a-Ga-Zn-O (cation ratio Ga:Zn = 5:1), Ga atom (bonded to 5 O; 2.59 Å from the defect) at interstitial H (charge +1; as a hydroxyl; nearest metals Ga at 2.3 Å, Ga at 2.5 Å, Zn at 2.6 Å, Ga at 2.6 Å and Zn at 3.1 Å) / r2SCAN (remark: not checked against measurements; a learned potential made the glass; without the cell's charged background, about 0.2 eV higher per unit of positive charge; with the core hole its sign may differ) / initial-state Ga 1s binding-energy shift (relative to its element's mean in the defect-free film): -0.16 eV / initial-state Ga 1s binding-energy shift (relative to the same atom without the defect): 0.12 eV
hydrogen-free diamond(100) (2×1) symmetric-dimer surface, O atom (in C2H5O; bonded to C, and to C of the surface) of reacted EtOH (split into C2H5O (on C) and H (on C)), surface concentration Γ = 0.99 nm⁻² / PBEsol ΔSCF on r2SCAN+rVV10 geometries (remark: not checked against measurements; other products may be lower) / core-level O 1s binding-energy shift (relative to O bonded to H and C in gaseous EtOH): -0.84 eV
(2×1) Si(001) with H termination everywhere else, band of the antisymmetric Si-H stretch of SiH3 bonded to Si (2 modes per cell) at the reacting site after the step SiH3CH3(g) → SiH3* + CH3* (at the two atoms of one dimer (bare Si and bare Si)), cell area 2.4 nm² / r2SCAN+rVV10 (remark: not checked against measurements; the product may have lower forms) / infrared intensity (per cell, field normal to the surface): 0.4 km/mol
amorphous Ga-Zn oxide (Ga:Zn = 1:1), O atom (bonded to 2 Ga and 1 Zn at 1.83 to 2.01 Å), defect-free, quenched sample 7 / HSE06 on r2SCAN geometries (remark: such values missed their lab check; a learned potential made the glass) / quadrupole coupling C_Q of ¹⁷O: 5.18 MHz
ScAl (Pm-3m), Fe migration by the vacancy mechanism, on Al's site, paired with a vacancy of Al / optB86b-vdW on r2SCAN geometries (remark: the same calculation in r2SCAN missed its lab check; the whole cell distorts, so it may depend on the cell's size; an upper bound) / activation energy of diffusion at a fixed vacancy concentration: 2.50 eV
the aqueous oxidation of the Si-Si bond of SiF3-SiH(SiH3)2 (a cluster model of silicon) by HO2⁻, 3 further explicit waters, etchant at 1 mol/L, an alternative to the lowest path found, multistep oxidation / ωB97M-V/SMD//B3LYP-D4 (remark: this method missed its lab check; rough, as a constrained structure stands in for a saddle) / Gibbs energy barrier at 25 °C (largest rise from the reactants or any minimum reached first): 44.6 kJ/mol
gallium arsenide (GaAs), Sn replacing Ga paired with a H interstitial, charge +1, spin 1/2, about C3v symmetry, nucleus: Ga with 4 As at 2.44 to 2.48 Å and 1 H at 2.74 Å, 4.1 Å from the atom with the most spin, mean of 3 alike / HSE06 (remark: this charge is never the stable one; the isotropic part lacks core polarization) / principal ⁶⁹Ga hyperfine value (smallest in size): 63.8 MHz / principal ⁶⁹Ga hyperfine value (middle in size): 63.9 MHz / principal ⁶⁹Ga hyperfine value (largest in size): 73.4 MHz
monoclinic ZrO2 (P21/c, monoclinic), C replacing O paired with Ga replacing Zr, net charge +1, at the O lattice position having 3 Zr atoms 2.05 to 2.16 Å away / r2SCAN (remark: such values missed their lab check) / initial-state O 1s binding-energy shift from the perfect crystal (one atom 3.1 Å from the defect's centre, the higher in value of 2 sorts there): 0.31 eV / initial-state O 1s binding-energy shift from the perfect crystal (one atom 3.4 Å from the defect's centre): 0.10 eV / initial-state O 1s binding-energy shift from the perfect crystal (one atom 3.7 Å from the defect's centre, the lower in value of 2 sorts there): 0.25 eV / initial-state O 1s binding-energy shift from the perfect crystal (one atom 3.7 Å from the defect's centre, the higher in value of 2 sorts there): 0.36 eV / initial-state O 1s binding-energy shift from the perfect crystal (one atom 4.0 Å from the defect's centre): 0.16 eV / initial-state O 1s binding-energy shift from the perfect crystal (one atom 4.1 Å from the defect's centre): 0.13 eV
aluminum nitride (AlN), Si replacing Al paired with Zr replacing Al, charge 0, spin 1, about C1 symmetry, nucleus: Al with 4 N at 1.87 to 1.92 Å, 2.88 Å from the atom with the most spin / HSE06 (remark: the isotropic part lacks core polarization) / isotropic ²⁷Al hyperfine coupling a: 7.05 MHz / axial ²⁷Al hyperfine coupling b (A∥ = a + 2b): 0.60 MHz
monoclinic Ga2O3, Fe replacing Ga paired with Zn replacing Ga, ground-state configuration in each charge state / r2SCAN (remark: not checked against measurements) / relaxation volume (charge -1, Fermi level at the valence band top): 4.8 Å³ / relaxation volume (charge -1, Fermi level at the conduction band bottom): -2.4 Å³
transition state of the gas-phase ligand exchange CoCp2 + Al(CH3)3 → Co(CH3)Cp + Al(CH3)2Cp, quartet path, step 1 of 2 / ωB97X-D3(BJ) / Al-C distance (bond that the reaction forms): 2.47 Å / Al-C Mayer bond order (bond that the reaction forms): 0.34
bare m-HfO2(001) surface, Cl atom (bonded to Zr) of intact adsorbed ZrCl4, surface concentration Γ = 0.95 nm⁻² / PBEsol ΔSCF on r2SCAN+rVV10 geometries (remark: not checked against measurements; the surface is metastable, as it has a lower form; partly dissociated, with a bond stretched by over 18%; a bond of the surface opens) / core-level Cl 2p3/2 binding-energy shift (relative to Cl bonded to Zr in gaseous ZrCl4): -2.25 eV
amorphous indium gallium zinc oxide with an atomic ratio of In:Ga:Zn = 1:2:1, O vacancy holding one H (charge 0; as H on metal; the missing O was bonded to 1 In and 2 Ga; nearest metals Ga at 1.8 Å, Ga at 2.3 Å, Ga at 3.1 Å, In at 3.4 Å and Ga at 3.5 Å) / HSE06 (remark: not checked against measurements; a learned potential made the glass) / energy relative to the mean of the two neighbouring charge states (positive if this form is never stable): 0.77 eV
ZrAl3 intermetallic (I4/mmm, tetragonal), D0₂₃ type, tensile loading in the [100] direction under uniaxial stress / r2SCAN / Young's modulus (at small strain): 201 GPa
Ru (P63/mmc), randomly placed Ge atoms on Ru sites, 6.2 per 100 lattice sites, atoms at rest, averaged over directions / LDA + Kubo-Greenwood on PBEsol geometries / residual resistivity: 49.8 μΩ cm / residual resistivity per defect concentration: 8.0 μΩ cm per % of sites
Al8SbAs7 (F-43m, cubic), Nb replacing Al, ordered-alloy host, Wyckoff position 16e, coordinated by 4 As atoms (mean bond length 2.48 Å), growth limit most favourable to the defect, Δμ(Nb) = -0.73 eV, Δμ(Al) = -0.4 eV vs. the elemental phases / r2SCAN with HSE06 band edges (remark: the defect may not keep this charge in a larger cell; not checked against measurements) / formation energy with Fermi level at valence band top (charge -2): 6.58 eV